DFT results

formula  symmetry  system  theory  remark  result
Ti₃FeRh₂  P4/mmm, no. 123  (110) face, film 4.1 angstroms in thickness  LDA  -  work function 4.47 eV
Zr3C2S  P63/mmc  N substituting for C, 1 in 16  r²SCAN  -  unit cell dimension a 3.408 Å; unit-cell edge length c 17.53 Å; average nearest-neighbor distance at the 6-coordinate dopant site 2.341 Å; atomic volume change ΔΩ/Ω_0 -0.298 %
Ta₃Pd₂  I4/mmm, no. 139  neutral Va_{Pd} defect, 25-atom supercell  LDA  -  electronic density of states near the Fermi level (within about 0.4 eV) 0.773 states/eV per atom
NaZn₇O₈  Fmm2, no. 42  dopants on nearby sites  r²SCAN+D3(BJ)-ATM  doubtful  pair interaction energy (negative = attractive) 0.211 eV
WO₂F₂  Cc, no. 9  -  r²SCAN+rVV10  -  computed direct band gap 3.388 eV
ScAu2Zn  Fm-3m  Y substituting for Sc, 1 in 8  LDA+SOC  -  electronic density of states near the Fermi level (within about 0.4 eV) 0.439 states/eV per atom
Ta₄W₄Mo₃  C2/m, no. 12  (100) face, film 14.3 angstroms in thickness  MGGAC  -  work function 3.90 eV
Fe₅Co₃Pd₂  P4/mmm, no. 123  (110) face, film 7.7 angstroms in thickness  HSE06  doubtful  work function 4.59 eV
Sc₄GaC₂Bi  P-6m2, no. 187  -  r²SCAN  -  unit cell dimension a 3.389 Å; unit-cell edge length c 14.48 Å; ρ_calc 5.560 g/cc; nearest-neighbor distance averaged over all atoms 2.492 Å; minimum interatomic distance 2.257 Å
ZrAuGa  P-6m2, no. 187  (11-20) face, film 6.5 angstroms in thickness  optB88-vdW  -  electronic density of states near the Fermi level (within about 0.2 eV) 0.844 states/eV per atom
InGa3Al2N6  P31m  (10-10) surface, 4.8 Å film  r²SCAN  -  computed energy gap 1.74 eV
AgCu₅Zn₄  P4/mmm, no. 123  -  r²SCAN  -  ΔE_f -0.06 eV/atom